DFT results

Compound & Space group & Method & Volume per atom [Å³ per atom] \\
\hline
Ta4InC2P & P-6m2 & DFT-PBEsol & 14 \\